formula & space group & case & theory & remark & result \\
\hline
wurtzite-structure AlN containing 8.33 at.% calcium and 8.33 at.% silicon relative to total cations & - & (0001) film, 0% epitaxial strain, one Al$_{40}$Ca$_{4}$Si$_{4}$N$_{48}$ SQS supercell, single-domain state & DFT (LDA) & not checked against measurements & C11 347 GPa; C12 136 GPa; C13 116 GPa; C33 321 GPa; C44 99 GPa \\
amorphous In-Ga-Zn-O (In:Ga:Zn = 2:3:1) & - & O atom (bonded to 2 Ga and 1 Zn at 1.84 to 1.94 Å), no defects, quench #1 & HSE06 on r2SCAN geometries & such values missed their lab check; a learned potential made the glass & ¹⁷O C_Q 4.95 MHz \\
removal of one bromine atom from an isolated SiHCl$_{2}$Br molecule to leave SiHCl$_{2}$ & - & - & B2GP-PLYP-D3(BJ)//ωB97X-D3(BJ) & not checked against measurements & D_0 3.92 eV \\
Ru & P6$_{3}$/mmc & copper impurity atom on the (0001) facet, one Cu adatom for each 8.1 Å of step, occupying an fcc hollow on the terrace, with the square-microfaceted close-packed A step, on a non-reconstructed (01$\bar{1}$9) vicinal face whose terraces average 10.5 Å across and are bounded alternately by A and B steps & DFT (PBEsol) & - & vertical distance above the unrelaxed terrace plane 1.91 Å; minimum Cu-Ru distance 2.51 Å \\
a-InGaZnO$_{4}$ (low density, 4.75 g/cc) & - & O atom (bonded to 2 In and 1 Ga; 3.64 Å from the defect) at an O vacancy (charge +2; the missing O was bonded to 1 In and 1 Ga; nearest metals In at 2.4 Å, Ga at 2.5 Å, In at 3.0 Å, Ga at 3.3 Å and Zn at 3.3 Å) & DFT (r2SCAN) & such values missed their lab check; a learned potential made the glass; includes a lasting rearrangement of the glass & ¹⁷O C_Q 5.40 MHz; η$_{Q}$ 0.70 \\
Σ13 (320)[001] symmetric tilt grain boundary in fluorite NiSi2 & - & - & DFT (PBEsol) & not checked against measurements; the cut leaves faces that lie above the crystal's plain ones & W$_{sep}$ 2.10 J/m^2 \\
hydroxylated monoclinic ZrO$_{2}$($\bar{1}$11) surface with a bridging OH density of 4.5 nm⁻² & - & reaction O-H* + O-Hf(NMe2)3* → (O)2Hf(NMe2)2* + HNMe2 (later ligand exchange; following O-H* + Hf(NMe2)4 → O-Hf(NMe2)3* + HNMe2; the grafted Hf is bonded to two O of the surface), 1.33 nm² simulation cell & r2SCAN+rVV10 & - & ZPE contribution to the activation energy -0.12 eV \\
the 180° domain wall on (11-20) in R3c LiTaO3 & - & the Y wall, at -1% biaxial strain across the polar axis & r2SCAN+rVV10 & not checked against measurements & calculated band-gap energy (of a single domain, on the supercell's k-mesh) 4.44 eV; calculated band-gap energy (with the walls, on the supercell's k-mesh) 4.09 eV; valence band maximum relative to that of a single domain 0.05 eV; conduction band minimum relative to that of a single domain -0.29 eV \\